When a layer of Br adatoms on ScSi(010) with Sc/Si termination (c < a < b setting) (1.16 nm² cell) is calculated with harmonic free energies on optB88-vdW//rev-vdW-DF2 (remark: not checked against measurements; rough, and ignores reactions), the equilibrium coverage (200 °C, under 10 Pa of Br2) is 6.9 per nm², the equilibrium coverage (300 °C, under 10 Pa of Br2) is 6.9 per nm² and the equilibrium coverage (400 °C, under 10 Pa of Br2) is 6.9 per nm².

We ran harmonic free energies on optB88-vdW//rev-vdW-DF2 on an adlayer of PF3 on Pt(111) (1.29 nm² cell) (remark: rough, and ignores reactions) and found that its equilibrium coverage (200 °C, under 10 Pa of PF3) is 3.9 per nm², its equilibrium coverage (300 °C, under 10 Pa of PF3) is 3.1 per nm² and its equilibrium coverage (400 °C, under 10 Pa of PF3) is 0.0 per nm².

When an adlayer of NH3 on Ru(10-15) (1.35 nm² cell) is calculated with harmonic free energies on r2SCAN+rVV10//rev-vdW-DF2 (remark: rough, and ignores reactions), the equilibrium coverage (200 °C, under 10 Pa of NH3) is 3.0 per nm², the equilibrium coverage (300 °C, under 10 Pa of NH3) is 0.7 per nm² and the equilibrium coverage (400 °C, under 10 Pa of NH3) is 0.0 per nm².

We ran harmonic free energies on optB88-vdW//rev-vdW-DF2 on I adlayer on the Si-terminated Mo5Si3(110) surface (1.01 nm² cell) (remark: not checked against measurements; rough, and ignores reactions) and found that its equilibrium coverage (200 °C, under 10 Pa of I2) is 7.0 per nm², its equilibrium coverage (300 °C, under 10 Pa of I2) is 7.0 per nm² and its equilibrium coverage (400 °C, under 10 Pa of I2) is 6.0 per nm².

We ran harmonic free energies on rev-vdW-DF2 on NH3* on Co/Si-terminated CoSi2(110) (1.21 nm² cell) (remark: not checked against measurements; rough, and ignores reactions) and found that its equilibrium coverage (200 °C, under 10 Pa of NH3) is 0.0 per nm², its equilibrium coverage (300 °C, under 10 Pa of NH3) is 0.0 per nm² and its equilibrium coverage (400 °C, under 10 Pa of NH3) is 0.0 per nm².

We ran harmonic free energies on rev-vdW-DF2 on the PF3 adlayer on the Ni/Si-terminated NiSi(010) surface (b < a < c) (1.16 nm² cell) (remark: not checked against measurements; rough, and ignores reactions) and found that its equilibrium coverage (200 °C, under 10 Pa of PF3) is 0.0 per nm², its equilibrium coverage (300 °C, under 10 Pa of PF3) is 0.0 per nm² and its equilibrium coverage (400 °C, under 10 Pa of PF3) is 0.0 per nm².

We ran harmonic free energies on RPBE//rev-vdW-DF2 on N adlayer on the Al-terminated NiAl(100) surface (1.0 nm² cell) (remark: not checked against measurements; rough, and ignores reactions; a lower bound, as no denser layer was counted) and found that its equilibrium coverage (200 °C, under 10 Pa of N2) is 12.1 per nm², its equilibrium coverage (300 °C, under 10 Pa of N2) is 12.1 per nm² and its equilibrium coverage (400 °C, under 10 Pa of N2) is 10.0 per nm².